monoclinic HfO2 (P21/c), Si on Hf's site next to Si on Hf's site, net spin 0 μB at charge -2 and 1 μB at charge -3, in a metastable form at charge -2 / r2SCAN (remark: a lower electronic state was found; one charge is never the lowest (negative U); the pair isn't bound at some charges; one vibration describes it poorly; one charge would lose its carrier to a band; such values missed their lab check) / Huang Rhys factor (charge -2, from the geometry of charge -3) 36 / effective phonon energy (charge -2, along the -2/-3 configuration coordinate) 46 meV / effective phonon energy (charge -3, along the -2/-3 configuration coordinate) 27 meV